Computed values

Crystal & Space group & System & observed & Method & Remark & Result \\
\hline
delafossite PdCoO$_{2}$ & R-3m & (11-20) surface, 7.0 Å film & - & DFT (PBEsol) & - & mean distance to the nearest neighbour 1.877 Å; distance between the film's outermost nuclei 5.585 Å; shortest distance between two atoms 1.825 Å \\
HfZrTi2O8 & Imm2 & - & - & MACE-MPA-0 (machine-learned potential) & - & formation energy -3.36 eV per atom \\
wurtzite AlAs & P63mc & - & AlAs (F-43m): band gap 2.16 eV (approximate) & r²SCAN+D4 & - & theoretical widest gap near the Fermi level 2.135 eV; theoretical gap between filled and empty levels 2.135 eV \\
GaAl$_{4}$As$_{3}$Sb$_{2}$ & R3m & (11-20) surface, 6.2 Å film & - & MACE-MPA-0 (machine-learned potential) & - & surface energy 0.52 J/m² \\
MgPtO$_{2}$ & R-3m & - & - & MACE-MPA-0 (machine-learned potential) & - & formation energy -1.62 eV per atom \\
ZrTi$_{3}$Si$_{8}$ & C222 & neutral silicon on the titanium site (site 2 of 2), 24-atom cell & - & DFT (PBE) & - & mean outward shift of the defect site's first shell of neighbours 0.053 Å; largest shift of a host atom 0.313 Å \\
TiTa$_{2}$NbAl$_{12}$ & Pmmm & - & - & rSCAN & - & density of states within about 0.4 eV of the Fermi level 0.229 states/eV per atom \\
GeSiO$_{4}$ & Cmmm & - & - & PBEsol+D3 & - & theoretical band gap 3.16 eV \\
C & - & silicon substitutional in a sheet, under +3.2% of biaxial strain in its plane, 1 in 32 & - & LAK & - & electron affinity 4.16 eV \\
CaAl$_{2}$Ge$_{2}$ & P-3m1 & (11-20) surface, 8.4 Å film & - & PBEsol+D3(BJ) & - & theoretical smallest direct gap 0.554 eV \\
B2 PdCu & - & (110) surface, 14.7 Å film & - & DFT (PBE) & doubtful: it includes the strain energy of another functional's geometry & surface energy 1.54 J/m² \\
Mn3FeTe4 & P-3m1 & (10-10) surface, 3.5 Å film & - & optB88-vdW & - & magnetic moment 1.73 μB per atom \\
ZnO & - & (10-10) surface, 5.7 Å film & electron affinity 4.6 eV (single crystal, (10-10) face, sputtered and annealed, extrapolated to time zero after annealing, ARUPS) & vdW-DF-cx & - & electron affinity 4.69 eV \\
TaPtAl$_{2}$ & Pmc2$_{1}$ & (010) surface, 17.0 Å film & - & DFT (PBEsol) & - & mean distance to the nearest neighbour 2.673 Å; distance between the film's outermost nuclei 15.41 Å; shortest distance between two atoms 2.578 Å \\
RbTlO & P4/nmm & (100) surface, 12.7 Å film & - & HSE06@PBE & - & theoretical band gap 0.90 eV \\
YCI & - & nanosheet & - & DFT (PBEsol) & - & work function 4.44 eV \\